Calculated properties

With r2SCAN+rVV10, we obtain for In2BeSe4 (space group #82) a convex hull distance ΔE_hull of 1 meV/atom, an atomisation energy per atom of 3.60 eV per atom and a mass per unit volume of 5.25 g/cm³.
Calculations on SrCa2Pt9 (space group R-3m) with r2SCAN yield a resistivity × MFP, worst axis of 39.7 ×10⁻¹⁶ Ω m².
With r2SCAN, we obtain for AlZnLa (space group #62) an ε2^inter(3 eV) of 12 and an ε2^inter(5 eV) of 7.6.
With r2SCAN, we obtain for InTaTi2 (space group #123) a bare conduction-electron plasma energy Ep of 3.31 eV, a minimum unscreened ħω_p over polarizations of 1.97 eV, a lowest volume plasmon energy Ep of 17.22 eV, an opaque-surface solar absorptance α_sol of 46 %, a T_vis of a 10 nm film of 20 % and a spectral width of the hyperbolic regime of 0.00 eV.
Calculations on FrPbF5 (space group Imma) with r2SCAN shifted to the HSE06 gap yield a long-wavelength refractive index of 1.52, a high-frequency dielectric constant ε∞ of 2.30, an optical constant n at 589 nm of 1.54, a birefringence in the long-wavelength limit of 0.044, an optical anisotropy Δn (589 nm) of 0.049 and a Vd of 39.
Calculations on C6H16Ag2Br4N2 (space group #14) with r2SCAN+rVV10 yield an elastic constant C46 of -0.6 GPa.
Calculations on Na3ThPa2Te6 (space group P-1) with r2SCAN+rVV10 yield a cell volume per atom of 32 Å^3/atom.
With r2SCAN, we obtain for Al2InNi9 (space group #123) a shear modulus G of 89.8 GPa, a Young's modulus E of 233 GPa, a ν of 0.30, a mass per unit volume of 8.37 g/cm³, a bulk modulus of elasticity of 191 GPa and a universal anisotropy of 1.2.